Computed values

| compound | symmetry | theory | result |
|---|---|---|---|
| Sc2Mg2AuHgZn2 | #115 | r2SCAN | permittivity at 633 nm (ε1) -2.6; permittivity at 633 nm (ε2) 11 |
| C3H2O4 | #92 | r2SCAN+rVV10 | electrons per atom (filled shells, C 2p) 2.1; band centre from the valence band top (filled shells, C 2p) -6.20 eV; electrons per atom (filled shells, H 1s) 0.6; band centre from the valence band top (filled shells, H 1s) -4.83 eV; electrons per atom (filled shells, O 2p) 4.4; band centre from the valence band top (filled shells, O 2p) -3.50 eV |
| Zr2Ni2Ga | P4/mbm | r2SCAN | mean Bader basin volume (Zr) 13.9 Å³; mean Bader basin volume (Ni) 16.5 Å³; mean Bader basin volume (Ga) 19.3 Å³ |
| Ce3ZrO7 | #63 | r2SCAN+U | volume 14.7 Å³/atom |
| BaPtPbH2 | P63/mmc | r2SCAN | volume 19.4 Å³/atom |
| K2Pd(CN)4 | P21/c | r2SCAN | bulk modulus 15 GPa |
| Sc3Mg2Ru | #123 | r2SCAN | absorption of a small sphere in water (400 to 700 nm) 20 μm²/μm³; absorption of a small sphere in water (700 to 1350 nm) 6.0 μm²/μm³ |
| Y2MnNiGe4 | #38 | r2SCAN | mean Bader charge (Y) 1.70 e; mean Bader charge (Mn) 0.16 e; mean Bader charge (Ni) -0.51 e; mean Bader charge (Ge) -0.76 e |
| FeAs2O | #26 | r2SCAN+rVV10 | gap slope with pressure -114 meV/GPa; computed gap slope with log volume 3.41 eV; computed least direct gap slope with log volume 3.41 eV; log moment slope with log volume 0.11; hydrostatic bulk modulus 29.9 GPa |
| Sc8Ru2Ag | #44 | r2SCAN | electrons per atom (filled shells, Sc 3d) 1.9; band centre from the Fermi level (filled shells, Sc 3d) -1.36 eV; electrons per atom (filled shells, Ru 4d) 7.6; band centre from the Fermi level (filled shells, Ru 4d) -2.15 eV; electrons per atom (filled shells, Ag 4d) 9.7; band centre from the Fermi level (filled shells, Ag 4d) -5.39 eV |
| Hf3Ni2CuAl3 | #189 | r2SCAN | quadrupole coupling size (Ni) 9.62 MHz; highest NQR line (Ni) 4.81 MHz; field gradient Vzz (Cu) 1.44 ×10²¹ V/m²; field gradient's asymmetry (Cu) 0.00; quadrupole coupling size (Cu) 7.69 MHz; highest NQR line (Cu) 3.84 MHz |
| Mg2Pd3As2 | #12 | r2SCAN | states at the Fermi level 0.35 per eV per atom |